We ran r2SCAN meta-GGA on Zr6RuO (space group R-3) and found that its width of the hyperbolic range of photon energy is 0.00 eV, its chroma C* is 2, its lightness L* is 80, its redness a* is 0.00, its yellowness b* is 2 and its least plasma energy over polarisations is 2.70 eV.

When LaOsGe3 (space group I4mm, tetragonal) is calculated with r2SCAN meta-GGA, the width of the hyperbolic range of photon energy is 0.00 eV, the chroma C* is 4, the lightness L* is 78, the redness a* is 1, the yellowness b* is 4 and the least plasma energy over polarisations is 3.23 eV.

When Hf4CN (space group Cmmm, orthorhombic) is calculated with r2SCAN+rVV10, the width of the hyperbolic range of photon energy is 0.00 eV, the chroma C* is 6, the lightness L* is 71, the redness a* is 1, the yellowness b* is 6 and the least plasma energy over polarisations is 3.63 eV.

We ran r2SCAN+rVV10 on Cu3TeSe4 (space group Cmmm, orthorhombic) and found that its width of the hyperbolic range of photon energy is 0.00 eV, its chroma C* is 6, its lightness L* is 87, its redness a* is -3, its yellowness b* is 6 and its least plasma energy over polarisations is 4.68 eV.

We ran r2SCAN+rVV10 on Hg4Te2SeS (space group I-42m, tetragonal) and found that its width of the hyperbolic range of photon energy is 0.00 eV, its chroma C* is 2, its lightness L* is 64, its redness a* is 1, its yellowness b* is 2 and its share of sunlight that a flat surface absorbs is 68 %.

When SmIrSb (space group Pnma, orthorhombic) is calculated with r2SCAN meta-GGA, the width of the hyperbolic range of photon energy is 0.00 eV, the chroma C* is 4, the lightness L* is 70, the redness a* is 4, the yellowness b* is -1 and the least plasma energy over polarisations is 2.82 eV.

When Ti5O2 (space group C2/c, monoclinic) is calculated with r2SCAN+rVV10, the width of the hyperbolic range of photon energy is 0.00 eV, the chroma C* is 1, the lightness L* is 78, the redness a* is -1, the yellowness b* is 0.0 and the least plasma energy over polarisations is 1.61 eV.

When Heusler YCu2In is calculated with r2SCAN meta-GGA, the width of the hyperbolic range of photon energy is 0.00 eV, the chroma C* is 10, the lightness L* is 78, the redness a* is -7, the yellowness b* is 8 and the least plasma energy over polarisations is 5.00 eV.

When Sc4CP2 (space group R-3m, rhombohedral) is calculated with r2SCAN meta-GGA, the width of the hyperbolic range of photon energy is 0.00 eV, the chroma C* is 7, the lightness L* is 70, the redness a* is -1, the yellowness b* is 7 and the share of sunlight that a flat surface absorbs is 54 %.

When TaFeGe (space group Pnma) is calculated with r2SCAN meta-GGA, the width of the hyperbolic range of photon energy is 0.00 eV, the chroma C* is 2, the lightness L* is 75.5, the redness a* is 1, the yellowness b* is 2 and the least plasma energy over polarisations is 2.18 eV.

We ran r2SCAN meta-GGA on Ti3Mo2Si3 (space group Amm2, orthorhombic) and found that its width of the hyperbolic range of photon energy is 0.00 eV, its chroma C* is 2, its lightness L* is 78, its redness a* is 1, its yellowness b* is 2 and its least plasma energy over polarisations is 1.62 eV.

When SmRhSn (space group P-62m, hexagonal) is calculated with r2SCAN meta-GGA, the width of the hyperbolic range of photon energy is 0.00 eV, the chroma C* is 5, the lightness L* is 76, the redness a* is -4, the yellowness b* is 3 and the least plasma energy over polarisations is 2.73 eV.

When PtAu2Sn4 (space group R-3m) is calculated with r2SCAN+rVV10, the width of the hyperbolic range of photon energy is 0.00 eV, the chroma C* is 2, the lightness L* is 84, the redness a* is 0.00, the yellowness b* is -2 and the least plasma energy over polarisations is 5.63 eV.

We ran r2SCAN meta-GGA on Sc2BiSe (space group I41/amd, tetragonal) and found that its width of the hyperbolic range of photon energy is 0.00 eV, its chroma C* is 2, its lightness L* is 68, its redness a* is -2, its yellowness b* is 0.0 and its least plasma energy over polarisations is 2.96 eV.

When MoSi2-type Hf2Cu is calculated with r2SCAN meta-GGA, the width of the hyperbolic range of photon energy is 0.00 eV, the chroma C* is 2, the lightness L* is 77, the redness a* is -1, the yellowness b* is -2 and the least plasma energy over polarisations is 3.08 eV.

We ran r2SCAN meta-GGA on W2P3 (space group C2/m) and found that its width of the hyperbolic range of photon energy is 0.00 eV, its chroma C* is 4, its lightness L* is 72, its redness a* is 0.00, its yellowness b* is 3 and its least plasma energy over polarisations is 2.09 eV.